Calculated properties

compound; space group; system; functional; remark; result
trigonal Ca3AuAl3Ge2; P31m, trigonal; Pb atom occupying an Al lattice site (Pb_Al), 1 out of 9; DFT (PBEsol); -; N(E) within ~0.4 eV of EF 0.251 states/eV per atom
tetragonal Al2WO6; P42/mnm, tetragonal; Mo atom occupying a W lattice site (Mo_W), 1 out of 4; BEEF-vdW; doubtful: it includes the strain energy of another functional's geometry; substitution energy E_sub 1.07 eV
rhombohedral PdNiF6(11-20) slab; R-3, rhombohedral; slab thickness = 9.8 Å; SevenNet-l3i5 (machine-learned potential); -; surface energy σ 0.62 J/m^2
HfZrSnN; P-6m2; neutral Zr interstitial, 32-atom cell; MS1; -; N(E) within ~0.4 eV of EF 0.430 states/eV per atom
monoclinic Ba2AgB2O6; C2/m, monoclinic; C atom occupying a B lattice site (C_B), 1 out of 6; r2SCAN meta-GGA; doubtful: the average over energy may be far from the value at the Fermi level itself, and can even change the other way; N(E) within ~0.4 eV of EF 0.118 states/eV per atom
Pb2HgS3; C2/m; (010) surface, 14.8 Å film; DFT (PBEsol); -; conduction band minimum below the vacuum level 4.24 eV
monoclinic Na2Be5Zn3P6; Cm, monoclinic; -; MACE-MPA-0 (machine-learned potential); -; "transverse wave speed cT in a polycrystalline solid 2.966 km s⁻¹; elastic Debye temperature θD 390.8 K"
tetragonal Rb2TiF5; P4/mmm, tetragonal; O atom occupying a F lattice site (O_F) (2-fold site), 1 out of 20; DFT-LDA; -; "N(E) within ~0.4 eV of EF 0.354 states/eV per atom; DOS spin polarization near EF 86.60 %; total spin magnetic moment of the cell 3 μB; highest spin moment of any atom 0.796 μB"